Computed values

isolated slab with 12 metal-atom layers built from bulk ferroelectric Pca21 Hf0.5Zr0.5O2 in the (101) orientation, polar axis c, Hf and Zr in alternate planes, with 1 × (OH⁻ added on the positive face and H⁺ added on the negative face) per 37 Å² cell | r²SCAN+rVV10 (remark: not checked against measurements) | film-center polar displacement along the bulk polar direction divided by the bulk polar displacement 108 % | absolute in-plane polar displacement of the cations with respect to the anions at mid-film 0.220 angstrom | polar displacement of cations relative to anions at the film center, toward the positive surface 0.220 angstrom
free-standing wurtzite (P6_3mc) AlN(0001) slab with 6 cation layers, 2×2 cell, with 2 × (Cl⁻ added on the positive face and H⁺ added on the negative face) per 33 Å² cell | r²SCAN+rVV10 (remark: not checked against measurements) | film-center polar displacement along the bulk polar direction divided by the bulk polar displacement 80 % | absolute in-plane polar displacement of the cations with respect to the anions at mid-film 0.000 angstrom | polar displacement of cations relative to anions at the film center, toward the positive surface 0.469 angstrom
a free-standing (101) film of 6 cation layers cut from polar orthorhombic (Pmn21) HfO2, indexed on a 3.4 × 5.1 × 3.8 Å cell, 1×2 cell, with 1 × (O²⁻ added on the positive face and O²⁻ taken off on the negative face) per 52 Å² cell | r²SCAN+rVV10 (remark: not checked against measurements; it may have no barrier to the lower form; only metastable) | film-center polar displacement along the bulk polar direction divided by the bulk polar displacement 114 % | absolute in-plane polar displacement of the cations with respect to the anions at mid-film 0.203 angstrom | polar displacement of cations relative to anions at the film center, toward the positive surface 0.309 angstrom
a free-standing (011) film of 8 cation layers cut from polar orthorhombic (Pca21) ZrO2, polar axis c, 1×2 cell, with 1 × (O²⁻ added on the positive face and O²⁻ taken off on the negative face) per 76 Å² cell | r²SCAN+rVV10 (remark: not checked against measurements) | film-center polar displacement along the bulk polar direction divided by the bulk polar displacement 113 % | absolute in-plane polar displacement of the cations with respect to the anions at mid-film 0.238 angstrom | polar displacement of cations relative to anions at the film center, toward the positive surface 0.224 angstrom
free-standing wurtzite (P6_3mc) ZnO(10-10) slab with 6 cation layers, at -2% biaxial strain, bare | r²SCAN+rVV10 (remark: not checked against measurements) | film-center polar displacement along the bulk polar direction divided by the bulk polar displacement 101 % | absolute in-plane polar displacement of the cations with respect to the anions at mid-film 0.585 angstrom | out-of-plane polar displacement of cations relative to anions at the film centre (magnitude) 0.001 angstrom